DFT results

* O vacancy near the interface of a-Al2O3 on ML MoS2, 2.6 Å into the amorphous Al2O3 from interface 2, total charge +1, reaction: H in the O vacancy → the vacancy + H on a nearby anion: HISS + transition-state theory with a kT/h prefactor (remark: one path at one site in one model; not checked against measurements) log₁₀ of the forward reaction rate (s⁻¹) including zero-point energy at 125 °C -14.8, log₁₀ of the forward reaction rate (s⁻¹) including zero-point energy at 400 °C -3.2, log10 of the ZPE-corrected reverse rate constant in s⁻¹ at 125 °C 5.3, log10 of the ZPE-corrected reverse rate constant in s⁻¹ at 400 °C 8.6
* •Si≡O3 defect near the SiO2/Si(110) interface, 4.3 Å into the amorphous SiO2 from interface 2, total charge 0, reaction: Si-H + HCl → Si-Cl + H2: r2SCAN + transition-state theory with a kT/h prefactor (remark: one path at one site in one model; the reactants have a lower arrangement; not checked against measurements) log₁₀ of the forward reaction rate (s⁻¹) including zero-point energy at 125 °C 1.2, log₁₀ of the forward reaction rate (s⁻¹) including zero-point energy at 400 °C 6.2
* a Si dangling bond (backed by three C) near the interface of SiO2 on the polar faces of 4H-SiC, 0.8 Å into the 4H-SiC from interface 1, the Si face, (0001), of 4H-SiC against SiO2, total charge 0, reaction: Si-H + H′2 → Si-H′ + HH′: HISS + transition-state theory with a kT/h prefactor (remark: one path at one site in one model; an end point may not be fully relaxed; the reactants have a lower arrangement; the same calculation in HSE06 missed its lab check) log₁₀ of the forward reaction rate (s⁻¹) including zero-point energy at 125 °C -23.4, log₁₀ of the forward reaction rate (s⁻¹) including zero-point energy at 400 °C -8.3
* Si0.5Ge0.5(001)/SiO2 interface with Si0.5Ge0.5 pseudomorphically strained to Si, Si dangling bond (backed by two Si and one Ge, a centre of the Pb family) near the interface, 0.9 Å into the Si0.5Ge0.5 from interface 1, total charge 0, reaction: Si-H + H′2 → Si-H′ + HH′: r2SCAN+rVV10 + transition-state theory with a kT/h prefactor (remark: one path at one site in one model; the same calculation in HSE06 missed its lab check) log₁₀ of the forward reaction rate (s⁻¹) including zero-point energy at 125 °C -17.9, log₁₀ of the forward reaction rate (s⁻¹) including zero-point energy at 400 °C -5.1
* Si dangling bond with two Si and one O back bonds near the Si(001)/Al2O3 interface, 0.6 Å into the Si from interface 1, the upper (001) face of Si against Al2O3, total charge 0, reaction: among the atoms of Si-H + HCl, a step that breaks Si-H and O-H and forms Si-Cl, Al-O and H-H: RPBE + transition-state theory with a kT/h prefactor (remark: one path at one site in one model; a more direct path may be much lower; not checked against measurements) log₁₀ of the forward reaction rate (s⁻¹) including zero-point energy at 125 °C 3.0, log₁₀ of the forward reaction rate (s⁻¹) including zero-point energy at 400 °C 7.3
* regular Al-O bond near the interface of orthorhombic HfO2(100) on amorphous Al2O3, 1.1 Å into the amorphous Al2O3 from interface 1, total charge 0, reaction: Al-O + H2 → Al-H + H-O: r2SCAN + transition-state theory with a kT/h prefactor (remark: one path at one site in one model; may include a change elsewhere in the stack; r2SCAN's zero-point terms may not suit the hybrids; not checked against measurements) log₁₀ of the forward reaction rate (s⁻¹) including zero-point energy at 125 °C 4.3, log₁₀ of the forward reaction rate (s⁻¹) including zero-point energy at 400 °C 8.0, log10 of the ZPE-corrected reverse rate constant in s⁻¹ at 125 °C 8.0, log10 of the ZPE-corrected reverse rate constant in s⁻¹ at 400 °C 10.2
* a Ge dangling bond (backed by two Ge and one O) near the interface of Al2O3 on Ge(001), 0.3 Å into the Ge from interface 2, the lower (001) face of Ge against Al2O3, total charge 0, reaction: Ge-H → H in one of that atom's back bonds: HSE06 + transition-state theory with a kT/h prefactor (remark: one path at one site in one model; the bonds that change differ from those named; not checked against measurements) log₁₀ of the forward reaction rate (s⁻¹) including zero-point energy at 125 °C 0.1, log₁₀ of the forward reaction rate (s⁻¹) including zero-point energy at 400 °C 5.5
* V_O near the orthorhombic HfO2(100)/amorphous SiO2 interface, 1.9 Å into the amorphous SiO2 from interface 1, total charge +1, reaction: Si-H-Si → Si-Si + H on a nearby anion: r2SCAN + transition-state theory with a kT/h prefactor (remark: one path at one site in one model; not checked against measurements) log₁₀ of the forward reaction rate (s⁻¹) including zero-point energy at 125 °C -5.1, log₁₀ of the forward reaction rate (s⁻¹) including zero-point energy at 400 °C 2.5, log10 of the ZPE-corrected reverse rate constant in s⁻¹ at 125 °C -27.2, log10 of the ZPE-corrected reverse rate constant in s⁻¹ at 400 °C -10.6